DFT results

1. clean Ru(0001), reaction MoCl5 → MoCl4* + Cl* at a full inhibitor layer of acetic acid (bound by AcOH → C2H3O2* + ½ H2; 7.6 per nm²), 1.57 nm² cell: r2SCAN+rVV10 (remark: not checked against measurements; a product has no bond to the surface, and might desorb; the inhibitors move aside, over an unknown barrier) reaction energy (from the separated reactants to the adsorbed products) -0.44 eV